Computed values

rev-vdW-DF2 predicts that Al(N(CH3)2)Cl2 on the Al-terminated Al3Ta(110) surface has a longest Al-Cl bond length within the adsorbate of 2.36 Å.